Within WC, the orthorhombic AgAuS (100) surface (Cmcm) (film 6.7 angstroms in thickness) is found to have an electron affinity of 4.1 eV.
the cubic NbC (110) surface (F-43m) (film 6.8 angstroms in thickness) was studied in DFT-PBEsol, where its γ$_{surf}$ equals 2.2 J/m2. Experiment gives NbC (Fm-3m) a mean surface energy of 2.35 J/m².
Within DFT-PBEsol, the neutral oxygen self-interstitial in tetragonal Hf$_2$ZrTiO$_8$ (I-42m) (24-atom supercell, referenced to the pure elements) is found to have a formation energy of 1.7 eV.
The (001) surface of Ni3Sn4 (C2/m) (5.1 Å film) was studied in PW91, where its density of electronic states g(E) within roughly 0.2 eV on either side of the Fermi level equals 0.821 states/eV per atom.